Computed values

| Formula | Case | Theory | Total boron spin population [electrons] | Total carbon spin population [electrons] | Total nitrogen spin population [electrons] |
|---|---|---|---|---|---|
| h-BN | complex formed by C on the B site and a missing B atom (C_B–V_B), experimental lattice parameters, q = -1, S = 1/2, approximately Cs symmetry | PBEsol on HSE06 geometries | 0.04 | 0.00 | 0.97 |